Relaxed structures from a DFT study of randomly placed Ir atoms on Ni sites in NiAl (Pm-3m); 2.8 per 100 lattice sites, or 6% of the Ni sites

They can include metastable forms, forms that only their symmetry keeps from distorting, and reference structures, such as a clean host or a free molecule. Many lattices were held, and may come from another functional. Learned potentials proposed many of the starting structures, and made any amorphous part.

A periodic cell (106 Al, 6 Ir and 100 Ni atoms), relaxed in PBEsol with the lattice free:
212
Lattice="0.0014 -11.4953 5.736 2.8715 -5.7456 -11.4672 14.3788 2.8739 2.8717" pbc="T T T"
Al 4.336 -7.141 -10.073
Ir 2.85 -8.619 -8.633
Ni 5.714 -8.624 -8.609
Ni 2.871 -5.749 -8.626
Ni 5.774 -5.706 -8.623
Ir 8.643 -5.736 -8.625
Ni 11.495 -5.749 -8.605
Al 4.266 -12.955 -7.207
Al 4.282 -10.099 -7.194
Al 7.241 -10.06 -7.229
Al 7.187 -7.178 -7.174
Al 12.933 -7.197 -7.171
Al 4.304 -7.115 -7.167
Al 4.301 -4.318 -7.157
Al 12.938 -4.305 -7.163
Al 15.762 -4.264 -7.202
Al 10.099 -7.221 -7.145
Al 7.168 -4.289 -7.128
Al 10.117 -4.286 -7.139
Ni 14.379 -5.765 -5.751
Ni 8.658 -5.735 -5.75
Ni 2.846 -14.37 -5.735
Ni 5.732 -14.327 -5.737
Ni 2.869 -11.526 -5.71
Ir 5.756 -11.521 -5.722
Ni 8.625 -11.51 -5.73
Ni 11.49 -11.489 -5.733
Ni 2.882 -8.626 -5.743
Ir 5.751 -8.614 -5.709
Ni 8.625 -8.629 -5.719
Ni 11.503 -8.641 -5.726
Ni 14.363 -8.642 -5.735
Ni 5.735 -5.761 -5.697
Ni 11.531 -5.766 -5.727
Ni 2.834 -5.713 -5.704
Ni 2.868 -2.872 -5.725
Ni 5.742 -2.897 -5.723
Ni 8.653 -2.88 -5.721
Ni 11.509 -2.859 -5.73
Ni 14.342 -2.847 -5.711
Al 4.302 -15.786 -4.301
Al 7.166 -15.756 -4.335
Al 4.273 -12.963 -4.253
Al 7.226 -12.967 -4.251
Al 10.075 -12.924 -4.29
Al 12.94 -12.909 -4.298
Al 10.065 -10.064 -4.291
Al 12.938 -10.06 -4.294
Al 15.804 -10.057 -4.299
Al 4.271 -7.153 -4.254
Al 10.073 -7.189 -4.302
Al 12.948 -7.196 -4.293
Al 15.779 -7.215 -4.264
Al 7.228 -7.146 -4.263
Al 4.306 -4.304 -4.281
Al 7.201 -4.31 -4.292
Al 10.089 -4.317 -4.298
Al 12.917 -4.342 -4.318
Al 15.803 -4.302 -4.292
Al 10.074 -1.431 -4.29
Al 12.901 -1.387 -4.311
Al 15.827 -1.407 -4.32
Al 4.254 -10.069 -4.229
Al 7.248 -10.071 -4.227
Al 1.446 -4.268 -4.245
Ni 2.863 -14.378 -2.854
Ni 8.651 -14.39 -2.851
Ni 11.527 -14.342 -2.859
Ni 14.359 -14.342 -2.863
Ni 17.24 -14.333 -2.877
Ni 11.504 -11.486 -2.86
Ni 14.371 -11.491 -2.861
Ni 5.754 -8.62 -2.857
Ni 11.502 -8.625 -2.865
Ni 14.375 -8.626 -2.853
Ni 11.5 -5.773 -2.864
Ni 8.65 -5.739 -2.867
Ni 5.752 -2.858 -2.86
Ni 8.673 -2.895 -2.867
Ni 11.52 -2.871 -2.856
Ni 5.734 -14.371 -2.835
Ni 2.844 -11.502 -2.831
Ni 5.755 -11.523 -2.842
Ni 8.654 -11.519 -2.83
Ni 2.854 -8.627 -2.828
Ni 8.652 -8.608 -2.844
Ni 2.871 -5.737 -2.836
Ni 5.756 -5.72 -2.848
Ni 14.371 -5.736 -2.838
Ni 2.86 -2.871 -2.842
Ir 14.357 -2.858 -2.838
Al 4.307 -12.938 -1.414
Al 7.197 -12.946 -1.414
Al 10.08 -12.935 -1.423
Al 12.938 -12.913 -1.424
Al 15.8 -12.923 -1.425
Al 1.421 -10.068 -1.417
Al 4.313 -10.067 -1.423
Al 7.198 -10.065 -1.428
Al 10.073 -10.054 -1.429
Al 12.936 -10.052 -1.429
Al 15.805 -10.06 -1.419
Al 1.423 -7.184 -1.43
Al 4.315 -7.183 -1.432
Al 7.2 -7.174 -1.439
Al 10.077 -7.184 -1.43
Al 12.942 -7.195 -1.425
Al 15.811 -7.189 -1.419
Al 1.42 -4.31 -1.423
Al 4.314 -4.309 -1.427
Al 7.206 -4.31 -1.438
Al 10.084 -4.322 -1.432
Al 12.905 -4.347 -1.389
Al 15.836 -4.34 -1.386
Al 4.286 -1.455 -1.398
Al 7.237 -1.472 -1.408
Al 1.433 -1.42 -1.426
Al 10.073 -1.437 -1.432
Al 12.895 -1.39 -1.381
Ni 2.855 -11.505 -0.005
Ni 5.76 -11.497 0.013
Ni 8.65 -11.501 -0.007
Ni 11.496 -11.476 0.004
Ni 14.368 -11.475 -0.001
Ni 2.862 -8.618 -0.006
Ni 5.761 -8.61 -0.032
Ni 8.642 -8.61 -0.015
Ni 11.505 -8.623 0.007
Ni 14.371 -8.63 0.013
Ni 2.879 -5.761 -0.006
Ni 8.639 -5.752 -0.002
Ni 11.501 -5.77 0.012
Ni 14.372 -5.774 0.026
Ni 5.762 -5.748 -0.008
Ni 2.873 -2.892 -0.005
Ni 5.759 -2.899 -0.004
Ni 8.655 -2.899 -0.006
Ni 11.487 -2.881 0.021
Ni 14.359 -2.871 0.006
Ni 2.854 0.044 -0.014
Ni 5.767 0.012 -0.006
Ni 8.666 0.002 -0.003
Ni 11.484 0.022 0.02
Ni 14.362 0.029 0.047
Al 4.284 -12.957 1.417
Al 7.23 -12.968 1.413
Al 1.428 -10.064 1.431
Al 10.063 -10.05 1.436
Al 12.934 -10.055 1.449
Al 4.29 -10.033 1.396
Al 7.23 -10.031 1.396
Al 1.423 -7.185 1.418
Al 4.326 -7.194 1.417
Al 7.199 -7.189 1.419
Al 10.068 -7.187 1.434
Al 12.937 -7.198 1.447
Al 1.458 -4.354 1.393
Al 4.316 -4.317 1.43
Al 7.2 -4.318 1.425
Al 10.068 -4.332 1.433
Al 12.931 -4.323 1.434
Al 4.285 -1.458 1.395
Al 7.236 -1.469 1.392
Al 10.062 -1.442 1.436
Al 12.925 -1.43 1.441
Al 10.063 1.456 1.439
Al 12.925 1.455 1.446
Al 1.43 -12.928 1.452
Al 15.8 -10.068 1.454
Ni 2.859 -8.614 2.835
Ni 5.776 -5.76 2.832
Ni 5.774 -2.851 2.835
Ni 14.357 -2.891 2.841
Ni 2.89 -11.484 2.872
Ir 5.764 -11.494 2.88
Ni 8.625 -11.492 2.869
Ni 11.477 -11.468 2.881
Ni 14.37 -11.5 2.889
Ni 5.774 -8.648 2.852
Ni 8.645 -8.6 2.861
Ni 11.499 -8.62 2.875
Ni 14.368 -8.638 2.887
Ni 2.893 -5.783 2.855
Ni 8.626 -5.752 2.863
Ni 11.501 -5.759 2.867
Ni 14.366 -5.751 2.869
Ni 8.648 -2.902 2.863
Ni 11.483 -2.894 2.852
Ni 11.466 0.006 2.854
Ni 14.37 0.009 2.876
Al 12.932 -10.051 4.319
Al 1.429 -10.039 4.287
Al 4.289 -10.012 4.322
Al 7.239 -10.023 4.327
Al 10.065 -10.043 4.304
Al 4.354 -7.216 4.258
Al 7.198 -7.178 4.29
Al 10.069 -7.172 4.301
Al 12.936 -7.189 4.304
Al 7.187 -4.316 4.295
Al 10.062 -4.324 4.302
Al 12.927 -4.318 4.29
Al 12.891 -1.471 4.251
Ni 5.783 -8.599 5.732
Ni 8.65 -8.589 5.735
Ni 11.49 -8.605 5.736
Ni 14.373 -8.619 5.745
Ni 11.508 -5.744 5.734
Ni 14.361 -5.745 5.717
Ni 14.34 -2.866 5.706
Al 7.244 -10.019 7.136
Al 12.931 -7.175 7.165

A periodic cell (106 Al, 6 Ir and 100 Ni atoms), relaxed in PBEsol with the lattice free:
212
Lattice="-2.8629 5.7353 -11.4781 2.8681 -11.4704 -5.7403 -14.3854 -2.8838 0.0097" pbc="T T T"
Al -12.935 -7.179 -15.787
Al -7.162 -7.15 -15.821
Al -4.338 -7.212 -15.757
Al -10.106 -7.149 -15.829
Al -7.193 -4.295 -15.8
Al -4.335 -4.257 -15.772
Al -1.387 -4.267 -15.764
Ni -11.496 -8.627 -14.355
Ir -8.648 -8.617 -14.367
Ni -8.639 -5.75 -14.375
Ni -11.509 -5.726 -14.355
Ni -5.758 -5.7 -14.37
Ni -2.869 -5.715 -14.391
Ni 0.047 -5.727 -14.354
Ni -14.359 -5.742 -14.341
Ni -14.375 -2.898 -14.336
Ni -11.496 -2.881 -14.35
Ni -8.623 -2.887 -14.342
Ni -5.76 -2.864 -14.341
Ni -2.864 -2.858 -14.347
Al -4.311 -7.127 -12.977
Al -10.108 -10.073 -12.871
Al -12.939 -10.049 -12.899
Al -12.928 -7.184 -12.918
Al -10.097 -7.155 -12.893
Al -7.197 -7.118 -12.925
Al -1.399 -7.134 -12.95
Al -12.941 -4.316 -12.912
Al -10.064 -4.309 -12.924
Al -7.198 -4.304 -12.919
Al -4.305 -4.307 -12.928
Al -1.424 -4.302 -12.93
Al -15.814 -1.471 -12.914
Al -12.946 -1.455 -12.922
Al -10.055 -1.448 -12.923
Al -7.183 -1.447 -12.913
Al -4.31 -1.446 -12.916
Al -1.427 -1.443 -12.914
Al -7.17 1.42 -12.913
Al -4.304 1.422 -12.917
Ni -11.51 -8.604 -11.456
Ni -8.611 -8.608 -11.489
Ir -5.761 -8.603 -11.463
Ir -2.854 -8.601 -11.475
Ni -0.024 -8.585 -11.463
Ni -14.373 -5.768 -11.487
Ni -11.509 -5.754 -11.484
Ni -8.646 -5.724 -11.479
Ni -5.747 -5.741 -11.484
Ni -2.86 -5.735 -11.498
Ni 0.01 -5.71 -11.484
Ni -14.378 -2.897 -11.462
Ni -11.506 -2.883 -11.51
Ni -8.631 -2.877 -11.466
Ni -5.735 -2.9 -11.497
Ni -2.876 -2.898 -11.495
Ni -14.392 -0.019 -11.511
Ni -11.511 -0.013 -11.517
Ni -8.611 -0.015 -11.502
Ni -5.73 0.005 -11.485
Ni -2.878 -0.013 -11.495
Ni -11.495 2.849 -11.467
Ni -8.614 2.834 -11.481
Ni -14.404 2.854 -11.5
Ni -5.733 2.867 -11.464
Ni -2.855 2.851 -11.494
Al -12.914 -4.347 -10.065
Al -10.108 -4.332 -10.063
Al -7.166 -4.327 -10.064
Al -4.302 -1.457 -10.053
Al -1.458 -1.48 -10.076
Al -12.923 -1.426 -10.078
Al -10.105 -1.42 -10.082
Al -7.15 -1.427 -10.08
Al -12.985 1.391 -10.087
Al -10.038 1.383 -10.08
Al -1.452 1.442 -10.082
Al -7.232 -10.061 -9.992
Al -4.311 -10.087 -9.974
Al -12.952 -10.029 -10.026
Al -10.073 -10.028 -10.027
Al -12.943 -7.177 -10.031
Al -10.065 -7.176 -10.037
Al -7.23 -7.135 -10.006
Al -4.308 -7.107 -9.989
Al -1.406 -7.117 -10.01
Al -4.311 -4.305 -10.041
Al -1.434 -4.296 -10.042
Al -15.808 1.414 -10.048
Al -7.174 1.414 -10.041
Al -4.292 1.421 -10.048
Al -4.264 4.27 -10.019
Ni -11.511 -11.459 -8.605
Ni -8.653 -11.488 -8.591
Ni -5.767 -11.494 -8.574
Ni -11.509 -8.601 -8.595
Ni -8.647 -8.586 -8.585
Ni -5.77 -8.594 -8.603
Ni -2.87 -8.58 -8.612
Ni 0.012 -8.58 -8.601
Ni -11.505 -5.773 -8.591
Ni -14.37 -5.745 -8.589
Ni -8.647 -5.712 -8.585
Ni -5.755 -5.718 -8.579
Ni -2.869 -5.705 -8.573
Ni 0.008 -5.7 -8.593
Ir -14.37 -2.895 -8.594
Ni -11.514 -2.867 -8.592
Ir -8.65 -2.872 -8.601
Ni -5.768 -2.874 -8.6
Ni -2.888 -2.888 -8.599
Ni -8.626 -0.055 -8.624
Ni -14.392 -0.044 -8.599
Ni -11.531 0.011 -8.616
Ni -5.709 -0.026 -8.624
Ni -2.843 -0.026 -8.621
Ni -8.654 2.83 -8.602
Ni -5.725 2.841 -8.595
Ni -2.84 2.863 -8.615
Al -10.09 -12.915 -7.175
Al -12.945 -10.035 -7.161
Al -10.075 -10.031 -7.173
Al -7.206 -10.035 -7.172
Al -4.317 -10.034 -7.174
Al -1.463 -10.002 -7.2
Al 1.469 -10.005 -7.203
Al -10.07 -7.175 -7.152
Al -7.204 -7.165 -7.162
Al -4.32 -7.162 -7.169
Al -1.433 -7.157 -7.166
Al -4.323 -4.297 -7.152
Al -1.433 -4.298 -7.156
Al -4.304 -1.448 -7.163
Al -10.071 1.361 -7.164
Al -7.18 1.367 -7.219
Al -4.261 1.392 -7.193
Al -12.946 -7.183 -7.148
Al -12.914 -4.349 -7.119
Al -10.103 -4.334 -7.117
Al -7.174 -4.323 -7.12
Al -1.461 -1.476 -7.137
Al -12.927 -1.418 -7.123
Al -10.105 -1.414 -7.128
Al -7.155 -1.416 -7.132
Al -1.461 1.451 -7.13
Ni -8.66 -11.466 -5.755
Ni -5.759 -11.464 -5.759
Ni -5.763 -8.601 -5.759
Ni -2.895 -8.583 -5.753
Ni -11.498 -11.46 -5.738
Ni -2.858 -11.468 -5.75
Ir 0.001 -11.473 -5.741
Ni -11.506 -8.612 -5.731
Ni -8.634 -8.61 -5.724
Ni 0.008 -8.607 -5.742
Ni -11.508 -5.766 -5.698
Ni -8.634 -5.758 -5.705
Ni -5.756 -5.754 -5.718
Ni -2.883 -5.738 -5.731
Ni 0.002 -5.746 -5.733
Ni -14.388 -2.89 -5.73
Ni -11.515 -2.876 -5.688
Ni -8.635 -2.857 -5.737
Ni -5.743 -2.864 -5.707
Ni -2.881 -2.887 -5.717
Ni 0.002 -2.883 -5.712
Ni -14.404 0 -5.697
Ni -11.515 -0.018 -5.686
Ni -8.629 0.001 -5.698
Ni -5.724 0.004 -5.714
Ni -2.868 -0.026 -5.701
Al -10.073 -10.039 -4.3
Al -7.198 -10.041 -4.314
Al -12.947 -7.204 -4.287
Al -10.074 -7.189 -4.286
Al -7.191 -7.184 -4.294
Al -4.326 -7.179 -4.3
Al -1.444 -7.174 -4.307
Al 1.439 -7.167 -4.305
Al -12.95 -4.325 -4.287
Al -10.067 -4.31 -4.284
Al -7.201 -4.306 -4.294
Al -4.32 -4.319 -4.295
Al -1.438 -4.324 -4.299
Al -12.961 -1.444 -4.282
Al -10.067 -1.447 -4.274
Al -7.191 -1.446 -4.285
Al -4.307 -1.447 -4.283
Al -1.433 -1.449 -4.293
Al -4.272 1.407 -4.256
Al -1.439 1.436 -4.293
Ni -11.517 -5.757 -2.865
Ni -2.881 -5.754 -2.869
Ni -0.002 -5.753 -2.868
Ni -8.635 -5.75 -2.866
Ni -5.757 -5.739 -2.868
Ni -14.381 -2.886 -2.878
Ni -11.52 -2.879 -2.861
Ni -8.632 -2.877 -2.853
Ni -5.758 -2.887 -2.871
Ni -2.873 -2.898 -2.883
Ni 0.005 -2.894 -2.877
Ni -5.747 -0.028 -2.845
Ni -2.86 -0.016 -2.84
Al -4.331 -1.483 -1.452
Al -1.406 -1.476 -1.464
Al -12.959 -4.321 -1.442
Al -10.081 -4.309 -1.444
Al -7.197 -4.313 -1.441
Al -7.19 -1.453 -1.423
Al -10.078 -1.449 -1.426
Ni -0.008 -0.004 -0.002

A periodic cell (106 Al, 6 Ir and 100 Ni atoms), relaxed in PBEsol with the lattice free:
212
Lattice="-0.0002 -5.7405 11.4887 -8.6275 8.6179 5.7481 -11.4938 -8.6101 -2.8716" pbc="T T T"
Al -12.941 -7.173 -1.419
Al -10.084 -7.216 -1.396
Ni -11.498 -8.618 0
Ni -14.382 -5.732 0.011
Ni -11.51 -5.739 0.014
Ni -8.614 -5.739 -0.012
Ni -5.726 -2.856 0.015
Ni -8.617 -2.849 0.011
Ni -0.036 -0.019 0.03
Al -12.949 -7.175 1.429
Al -10.047 -7.18 1.416
Al -15.82 -4.292 1.431
Al -12.939 -4.297 1.436
Al -10.054 -4.295 1.424
Al -7.175 -4.304 1.417
Al -4.302 -4.31 1.433
Al -12.934 -1.428 1.441
Al -10.058 -1.423 1.439
Al -7.181 -1.42 1.432
Al -4.313 -1.426 1.445
Al -4.321 1.45 1.443
Al -1.452 -1.441 1.451
Ni -11.483 -8.596 2.83
Ni -5.748 -5.753 2.834
Ni -14.39 -5.733 2.846
Ni -11.491 -5.737 2.825
Ni -8.606 -5.74 2.817
Ni -5.764 -2.874 2.849
Ni -8.622 -8.625 2.875
Ni -17.246 -2.871 2.888
Ni -14.377 -2.87 2.874
Ni -11.487 -2.872 2.879
Ni -8.601 -2.869 2.851
Ni -2.887 -2.877 2.881
Ni -17.243 0.017 2.862
Ni -14.347 -0.001 2.882
Ni -11.49 0.02 2.859
Ni -8.617 0.02 2.857
Ni -5.766 0.015 2.862
Ni -2.892 0.019 2.871
Ni -8.632 2.889 2.872
Ni -5.758 2.896 2.869
Al -10.097 -10.078 4.27
Al -12.88 -10.037 4.294
Al -7.159 -7.155 4.262
Al -12.908 -7.137 4.263
Al -10.08 -7.139 4.262
Al -15.809 -4.305 4.311
Al -12.958 -4.335 4.273
Al -10.012 -4.336 4.265
Al -7.186 -4.318 4.294
Al -4.351 -4.347 4.264
Al -18.681 -1.434 4.312
Al -15.804 -1.438 4.312
Al -12.948 -1.413 4.283
Al -10.015 -1.405 4.273
Al -7.191 -1.437 4.299
Al -4.359 -1.405 4.276
Al -1.427 -1.408 4.27
Al -15.774 1.404 4.345
Al -12.92 1.435 4.318
Al -10.057 1.444 4.307
Al -4.33 1.443 4.302
Al -7.195 1.458 4.295
Al -12.92 4.313 4.328
Al -10.072 4.309 4.322
Al -7.199 4.322 4.309
Ni -11.52 -11.499 5.746
Ni -11.498 -8.572 5.74
Ir -8.636 -8.616 5.74
Ni -14.384 -5.755 5.742
Ni -8.601 -5.774 5.749
Ni -5.754 -5.752 5.742
Ni -11.481 -5.705 5.737
Ni -17.238 -2.871 5.739
Ni -14.35 -2.883 5.744
Ir -11.478 -2.874 5.738
Ni -8.615 -2.886 5.738
Ni -5.758 -2.889 5.729
Ir -2.888 -2.884 5.729
Ni -11.476 -0.018 5.742
Ni -8.602 0.023 5.739
Ni -5.788 0.019 5.726
Ni -8.625 2.881 5.746
Ni -5.765 2.884 5.726
Ir -14.362 -8.594 5.752
Ni -17.241 -0.021 5.752
Ni -14.369 -0.001 5.751
Ni -2.893 -0.011 5.751
Ni -14.35 2.87 5.756
Ni -11.491 2.859 5.751
Ni -8.644 5.737 5.768
Ni -11.501 5.755 5.772
Al -4.353 1.468 7.147
Al -12.907 -10.072 7.218
Al -10.13 -10.04 7.195
Al -7.153 -7.158 7.224
Al -4.306 -7.17 7.184
Al -15.841 -7.136 7.221
Al -12.901 -7.129 7.214
Al -10.083 -7.141 7.223
Al -15.807 -4.3 7.181
Al -12.95 -4.329 7.207
Al -10.012 -4.334 7.216
Al -7.187 -4.316 7.186
Al -4.345 -4.337 7.218
Al -1.423 -4.347 7.204
Al -18.686 -1.439 7.171
Al -15.803 -1.442 7.177
Al -12.946 -1.41 7.203
Al -10.011 -1.405 7.208
Al -7.185 -1.436 7.18
Al -4.386 -1.435 7.18
Al -15.81 1.427 7.168
Al -12.925 1.426 7.171
Al -10.049 1.431 7.177
Al -7.183 1.446 7.183
Al -10.068 4.301 7.185
Al -7.19 4.309 7.182
Ir -8.618 -11.476 8.645
Ni -14.361 -8.61 8.603
Ni -8.622 -8.62 8.617
Ni -5.705 -8.592 8.644
Ni -17.257 -5.721 8.644
Ni -14.366 -5.722 8.634
Ni -5.749 -5.74 8.649
Ni -2.87 -5.748 8.639
Ni -17.257 -2.866 8.594
Ni -14.357 -2.866 8.615
Ni -11.479 -2.865 8.601
Ni -8.604 -2.863 8.636
Ni -5.777 -2.886 8.639
Ni -2.874 -2.855 8.601
Ni -14.369 0.004 8.602
Ni -11.494 0.015 8.624
Ni -8.601 0.012 8.627
Ni -5.741 0.014 8.632
Ni -11.502 2.85 8.596
Ni -8.615 2.861 8.608
Ni -5.763 2.889 8.627
Ni -8.628 5.741 8.606
Ni -11.49 -11.483 8.663
Ni -11.515 -8.588 8.653
Ni -11.489 -5.732 8.66
Ni -8.611 -5.746 8.657
Al -15.782 -7.201 10.03
Al -18.725 -4.27 10.024
Al -15.785 -4.259 10.034
Al -15.785 -1.459 10.025
Al -12.922 -1.418 10.046
Al -12.94 1.441 10.048
Al -10.064 1.437 10.05
Al -10.046 4.269 10.01
Al -7.195 4.307 10.048
Al -12.94 -10.041 10.068
Al -10.091 -10.005 10.101
Al -7.141 -10.005 10.092
Al -12.941 -7.166 10.072
Al -10.056 -7.169 10.075
Al -7.177 -7.175 10.07
Al -4.298 -7.167 10.073
Al -12.922 -4.294 10.059
Al -10.056 -4.294 10.068
Al -7.188 -4.304 10.076
Al -4.306 -4.296 10.064
Al -1.446 -4.308 10.066
Al -4.338 -1.466 10.084
Al -10.062 -1.425 10.052
Al -7.189 -1.428 10.062
Al -7.185 1.442 10.06
Ni -14.363 -8.615 11.49
Ni -11.508 -8.591 11.515
Ir -17.253 -5.726 11.489
Ni -14.382 -5.736 11.486
Ni -11.503 -5.731 11.498
Ni -8.618 -5.732 11.499
Ni -5.741 -5.727 11.501
Ni -2.877 -5.733 11.499
Ni -17.262 -2.86 11.517
Ni -14.322 -2.851 11.478
Ni -11.497 -2.86 11.485
Ni -8.636 -2.854 11.496
Ni -5.765 -2.866 11.506
Ni -2.869 -2.878 11.508
Ni -14.382 0.017 11.479
Ni -11.505 0.021 11.486
Ni -8.635 0 11.482
Ni -5.762 -0.009 11.495
Ni -11.512 2.882 11.487
Ni -8.635 2.86 11.476
Ni -8.662 5.732 11.456
Al -18.755 -4.304 12.949
Al -15.741 -4.289 12.932
Al -12.928 -4.292 12.929
Al -10.065 -4.288 12.925
Al -7.193 -4.286 12.927
Al -15.739 -1.423 12.936
Al -12.926 -1.418 12.931
Al -10.076 -1.424 12.925
Al -7.2 -1.424 12.933
Al -4.315 -1.428 12.929
Al -10.075 1.439 12.927
Al -7.228 1.408 12.903
Al -15.783 -7.194 12.956
Ni -14.363 -2.861 14.395
Ni -11.505 -2.859 14.375
Ni -11.501 0.005 14.367
Ni -8.656 -0.002 14.369
Ni -5.759 0.024 14.365
Ni -8.624 2.856 14.372
Al -10.073 1.435 15.813
Al -7.226 1.41 15.84
